1. NNi2Zr4 in Fd-3m, No. 227: DFT-r2SCAN average partial charge on zirconium by Bader partitioning 1.35 e, average partial charge on nickel by Bader partitioning -1.75 e, average partial charge on nitrogen by Bader partitioning -1.91 e
2. P6Rh7Y4 in Im-3m, No. 229: DFT-r2SCAN Y 4d electron count per atom (filled states) 2.2, Y 4d-band center vs. EF (occupied states) -3.81 eV, Rh 4d electron count per atom (filled states) 8.3, Rh 4d-band center vs. EF (occupied states) -3.39 eV, P 3p electron count per atom (filled states) 3.6, P 3p-band center vs. EF (occupied states) -4.75 eV